{"compound": "NaNbSe2", "space_group": "P63/mmc", "method": "HSEsol", "calculated smallest direct gap [eV]": 1.70, "crystallographic density D_x [g cm⁻³]": 5.78, "formation energy with respect to competing phases [meV/atom]": -43}
{"compound": "Heusler Fe2TiGe", "method": "DFT (PBE)", "mean atomic volume [Å³/atom]": 12.1}